Calculated properties

[r2SCAN] Ca6 Ge1 Sn2 [P-62m, No. 189], (10-10) surface plane, Ca-terminated, with Sn beneath: surface energy per unit area = 0.79 J/m^2
[r2SCAN] L12 Ni3Pt [Pm-3m], dilute Hf solute (remark: it replaces Ni; with a chemical potential of -0.05 eV for the replaced atom): enthalpy of solution from the pure element = -1.82 eV